{"compound": "Mn at the Σ13 (31-40)[0001] STGB in hcp Ru", "system": "area per solute atom of 0.83 nm²", "method": "PBEsol", "remark": "the same calculation in r2SCAN missed its lab check", "segregation energy from a substitutional site in bulk Ru (negative if bound) (most stable site) [eV]": -0.04}